When D019 MoCo₃ is calculated with rMS-RPBEl, the average DOS within approximately ±0.4 eV of the Fermi level is 0.757 states/eV per atom, the spin polarization near EF is 7.38 % and the largest local magnetic moment (spin contribution) is 0.504 μB.
When the YPt₂Cu₂(100) surface (I4/mmm, No. 139) (slab thickness = 5.6 Å) is calculated with DFT-r2SCAN, the E_surf is 1.64 J m⁻².
We ran PBEsol+DMFT on V substituting for Mn in MnCo2Al (Fm-3m) (1 in 8) and found that its maximum PM-phase persistent d-shell moment is 3.254 μB and its highest instantaneous on-site magnetic moment of the d electrons is 3.472 μB.
We ran DFT-HSE06 on the KRhSe₂(112̄0) surface (R3̄m, No. 166) (slab thickness = 7.7 Å) and found that its IP is 4.13 eV.
When the Co₂Pt₂NiAl(110) surface (P4mm, No. 99) (slab thickness = 3.8 Å) is calculated with DFT (LDA), the vacuum work function is 5.04 eV.
We ran DFT (LDA) on a neutral sodium-site vacancy in a sheet of NaTaOCl₄ (28-atom simulation cell) and found that its computed maximum gap around the Fermi energy is 2.678 eV and its computed HOMO-LUMO gap is 0.000 eV.
When an arsenic-for-oxygen substitution (site 4 of 4) in La₂ZnO₄ (P1̄, No. 2) (1 out of 16) is calculated with DFT-HSE06, the ΔE_sub is 4.29 eV.
When a cobalt-for-palladium substitution in FePtPdCu (I4̄m2, No. 119) (1 out of 8) is calculated with MS-PBEl (remark: doubtful: it includes the strain energy of another functional's geometry), the ΔE_sub is 0.38 eV.
When a neutral Zn vacancy (site 3 of 3) in Cd5Zn3SSe7 (R3m) (48-atom cell, from the pure elements) is calculated with DFT-PBEsol, the defect formation energy is 3.35 eV.
We ran DFT-PBEsol on neutral interstitial hydrogen in Mg₄Pd₃ (R3̄, No. 148) (in the palladium-rich limit, using a cell of 28 atoms) and found that its defect formation energy is -0.10 eV.
We ran HSE12s on a vanadium-for-zirconium substitution in Sr₂ZrAlO₆ (Fm3̄m, No. 225) (1 out of 4) and found that its average DOS within approximately ±0.4 eV of the Fermi level is 0.338 states/eV per atom.
We ran SCAN+rVV10 on a neutral Ga vacancy (site 1 of 5) in In2Ga5P6As (P1) (42-atom cell, from the pure elements) (remark: doubtful: it includes the strain energy of another functional's geometry) and found that its defect formation energy is 4.41 eV.
We ran DSH on a fluorine-for-nitrogen substitution (site 4 of 8) in ZnN₆ (C2, No. 5) (8.33% F doping) and found that its computed maximum gap around the Fermi energy is 5.532 eV, its computed HOMO-LUMO gap is 5.532 eV, its net spin magnetic moment per cell is 2 μB and its largest local magnetic moment (spin contribution) is 0.623 μB.
When FrK₂Au₃Bi₂ (R3̄m, No. 166) is calculated with GAM, the electron effective mass is 0.17 m_e.
When the Sr₂Sc₂O₅(110) surface (C2/m, No. 12) (slab thickness = 7.7 Å) is calculated with DFT-HSE06, the electron affinity is 0.83 eV.
We ran DFT-r2SCAN on a bismuth-for-lead substitution in full-Heusler ScPd₂Pb (25% Bi doping) and found that its average DOS within approximately ±0.4 eV of the Fermi level is 0.444 states/eV per atom.